When TlTmSe2 [R-3m] (at 300 K) is calculated with r²SCAN+rVV10, the lattice thermal conductivity (a) is 1.8 W/(m K), the lattice thermal conductivity (b) is 1.8 W/(m K) and the lattice thermal conductivity (c) is 1.3 W/(m K).

We ran r2SCAN on CuScZrS4 [Imma, No. 74] (remark: may be too low, without LO-TO splitting) and found that its highest phonon frequency is 388 cm-1.